First-principles data

Si(110), with one F on each top Si atom, etch step (*Si)(*SiF)2SiF + Cl(g) → (*Si)(*SiF)SiClF + *SiF• (Cl• breaking the Si-Si chain bond), 1.25 nm² cell by RPBE//r²SCAN+rVV10 (remark: r2SCAN+rVV10 missed its lab check on barriers; a barrierless path may exist; a lower path may exist; any barrier to the etchant's arrival is left out; other bonds change too; semilocal DFT tends to lower or remove radicals' barriers; the saddle covers only a later part of the step; the saddle may be that of another motion; without the halogen atom's spin-orbit coupling) => transition-state energy relative to the separated reactants 0.62 eV